First-principles data

Ba2Nb7O8Se2 (space group I4/mmm) by DFT (r2SCAN) => mean surface energy of the equilibrium morphology 0.46 J m-2, proportion of the equilibrium particle surface occupied by the dominant facet type 74 %, flatness of the equilibrium crystal shape 5.46, elongation of the equilibrium crystal shape 1, Wulff shape sphericity Ψ 0.58, E_f of a 5 nm nanoparticle -2.256 eV atom⁻¹
Ti3CdB5 (space group P-3m1) by DFT (r2SCAN) => mean surface energy of the equilibrium morphology 1.80 J m-2, proportion of the equilibrium particle surface occupied by the dominant facet type 58 %, flatness of the equilibrium crystal shape 3.16, elongation of the equilibrium crystal shape 1, E_f of a 5 nm nanoparticle -0.747 eV atom⁻¹
ZrTaSi2PS (space group P4/nmm) by DFT (r2SCAN) => mean surface energy of the equilibrium morphology 0.62 J m-2, proportion of the equilibrium particle surface occupied by the dominant facet type 73 %, flatness of the equilibrium crystal shape 5.59, elongation of the equilibrium crystal shape 1, Wulff shape sphericity Ψ 0.59, E_f of a 5 nm nanoparticle -0.867 eV atom⁻¹
KGe3P3 (space group C2/m) by r²SCAN+rVV10 => mean surface energy of the equilibrium morphology 0.39 J m-2, proportion of the equilibrium particle surface occupied by the dominant facet type 31 %, flatness of the equilibrium crystal shape 1.12, elongation of the equilibrium crystal shape 2.38, Wulff shape sphericity Ψ 0.81, E_f of a 5 nm nanoparticle -0.143 eV atom⁻¹
Cs3Ta14W8Sn2Sb4 (space group C2/m) by r²SCAN+rVV10 => mean surface energy of the equilibrium morphology 0.36 J m-2, proportion of the equilibrium particle surface occupied by the dominant facet type 87 %, Wulff shape sphericity Ψ 0.39
BaAl2O(BO3)2 (space group P2_1/m) by DFT (r2SCAN) => mean surface energy of the equilibrium morphology 0.45 J m-2, proportion of the equilibrium particle surface occupied by the dominant facet type 49 %, flatness of the equilibrium crystal shape 1.95, elongation of the equilibrium crystal shape 1.92, Wulff shape sphericity Ψ 0.71, E_f of a 5 nm nanoparticle -2.962 eV atom⁻¹
CsLiAl2Te2S2 (space group C2/m) by r²SCAN+rVV10 => mean surface energy of the equilibrium morphology 0.21 J m-2, proportion of the equilibrium particle surface occupied by the dominant facet type 32 %, flatness of the equilibrium crystal shape 1.68, elongation of the equilibrium crystal shape 1.9, Wulff shape sphericity Ψ 0.77, E_f of a 5 nm nanoparticle -1.104 eV atom⁻¹
NbMoB4 (space group P6/mmm) by DFT (r2SCAN) => mean surface energy of the equilibrium morphology 1.40 J m-2, proportion of the equilibrium particle surface occupied by the dominant facet type 100 %, flatness of the equilibrium crystal shape 1.05, elongation of the equilibrium crystal shape 1, Wulff shape sphericity Ψ 0.88, E_f of a 5 nm nanoparticle -0.408 eV atom⁻¹
indium antimonate (InSbO4) (space group P4/m) by DFT-PBEsol => mean surface energy of the equilibrium morphology 0.58 J m-2, proportion of the equilibrium particle surface occupied by the dominant facet type 66 %, flatness of the equilibrium crystal shape 1, elongation of the equilibrium crystal shape 2.39, Wulff shape sphericity Ψ 0.82, E_f of a 5 nm nanoparticle -1.393 eV atom⁻¹
Ge15P8Te3Se (space group Pm-3n), face: (1 0 0) by r²SCAN+rVV10 (remark: with most of the surface rearranged) => mean surface energy of the equilibrium morphology 0.58 J m-2, proportion of the equilibrium particle surface occupied by the dominant facet type 89 %, flatness of the equilibrium crystal shape 1, elongation of the equilibrium crystal shape 1, Wulff shape sphericity Ψ 0.96, E_f of a 5 nm nanoparticle 0.075 eV atom⁻¹
calcium pyroborate (Ca2B2O5) (space group P-1) by DFT (r2SCAN) => mean surface energy of the equilibrium morphology 0.69 J m-2, proportion of the equilibrium particle surface occupied by the dominant facet type 39 %, flatness of the equilibrium crystal shape 1.46, elongation of the equilibrium crystal shape 1.16, Wulff shape sphericity Ψ 0.82, E_f of a 5 nm nanoparticle -2.985 eV atom⁻¹
CsSc6Zr3Te12 (space group P-62m) by r²SCAN+rVV10 => mean surface energy of the equilibrium morphology 0.39 J m-2, proportion of the equilibrium particle surface occupied by the dominant facet type 59 %, flatness of the equilibrium crystal shape 2.96, elongation of the equilibrium crystal shape 1, Wulff shape sphericity Ψ 0.76, E_f of a 5 nm nanoparticle -1.177 eV atom⁻¹
CdIn3SbTe4 (space group Pa-3) by r²SCAN+rVV10 => mean surface energy of the equilibrium morphology 0.40 J m-2, proportion of the equilibrium particle surface occupied by the dominant facet type 54 %, flatness of the equilibrium crystal shape 1, elongation of the equilibrium crystal shape 1, Wulff shape sphericity Ψ 0.94, E_f of a 5 nm nanoparticle -0.266 eV atom⁻¹
La3O4(NO3) (space group P-1) by DFT (r2SCAN) => mean surface energy of the equilibrium morphology 0.33 J m-2, proportion of the equilibrium particle surface occupied by the dominant facet type 41 %, flatness of the equilibrium crystal shape 1.19, elongation of the equilibrium crystal shape 1.71, Wulff shape sphericity Ψ 0.80, E_f of a 5 nm nanoparticle -2.614 eV atom⁻¹
Ti5ON3 (space group R3m) by DFT (r2SCAN) => mean surface energy of the equilibrium morphology 1.56 J m-2, proportion of the equilibrium particle surface occupied by the dominant facet type 97 %, flatness of the equilibrium crystal shape 1, elongation of the equilibrium crystal shape 1, Wulff shape sphericity Ψ 0.81, E_f of a 5 nm nanoparticle -1.790 eV atom⁻¹
RbCa6Nb16O32 (space group P2) by DFT (r2SCAN) => mean surface energy of the equilibrium morphology 0.55 J m-2, proportion of the equilibrium particle surface occupied by the dominant facet type 75 %, flatness of the equilibrium crystal shape 5.68, elongation of the equilibrium crystal shape 1.02, Wulff shape sphericity Ψ 0.57, E_f of a 5 nm nanoparticle -2.732 eV atom⁻¹